First-principles data

According to r2SCAN+rVV10, amorphous (B2O3)0.258(SiO2)0.503(TiO2)0.239 (remark: a learned potential made the glass) has a density of 2.354 g/cm³, a Young's modulus of 42.3 GPa, a mean coordination of the cations of 3.70, a mean bond length of 1.583 Å and a formation energy of -2.84 eV/atom.